Crystal & Symmetry & System & Theory & Remark & Result \\
\hline
MnW$_{3}$ & Cmmm & - & HSE06 & doubtful; without LO-TO splitting & highest optical phonon frequency at Γ 247 cm⁻¹ \\
TaBa$_{2}$RbO$_{5}$ & Immm & - & BLYP & doubtful & directional harmonic mean hole mass ⟨1/m$_{h}$*⟩⁻¹ 3.078 m_0 \\
Hg$_{3}$Cd$_{2}$Te$_{5}$ & R3m & - & Stillinger-Weber (force field) & - & volume 33.8 Å^3/atom \\
TlCsO$_{2}$ & R-3m & -1.5% (0001) biaxial strain & r2SCAN & - & static dielectric constant ε$_{0}$ 15.5 \\
Na2MgHfTe4 & P2/m & - & r2SCAN & without LO-TO splitting & highest optical phonon frequency at Γ 225 cm⁻¹ \\
AlV & P2$_{1}$/m & - & PBEsol & - & bulk elastic modulus 151 GPa \\
β-InSe & P6$_{3}$/mmc & ε_[11-20] = +1%, uniaxial & r2SCAN+D3(BJ) & - & frequency of the lowest Γ-point optical mode (negative values denote imaginary frequencies) 16.11 cm⁻¹ \\
TlNa$_{2}$KBrCl$_{3}$ & Pm & +1.5% (001) biaxial strain & CAM-B3LYP & - & theoretical minimum direct band gap 7.468 eV; energy relative to the unstrained structure 1.207 meV per atom; direction-averaged in-plane stress σ$_{ip}$ (positive for tension) 0.442 GPa \\
Sn$_{3}$S$_{2}$Se$_{4}$ & P3m1 & ε_[0001] = +1%, uniaxial & rVV10 & without LO-TO splitting & highest optical phonon frequency at Γ 291 cm⁻¹ \\
PbIn$_{2}$CdO$_{6}$ & R-3 & - & PET-MAD-S 1.6 (machine-learned potential) & - & G$_{VRH}$ 51.55 GPa; VRH Young's modulus 136.2 GPa; single-crystal elastic constant C11 229.8 GPa; single-crystal elastic constant C12 111.3 GPa; single-crystal elastic constant C13 73.35 GPa; single-crystal elastic constant C33 183.8 GPa \\
NbIn$_{3}$Te$_{2}$ & I4/mmm & - & PBEsol & - & volume 27.1 Å^3/atom \\
Ag$_{5}$Ge & Amm2 & - & PBEsol & doubtful & lattice parameter b 8.586 angstrom \\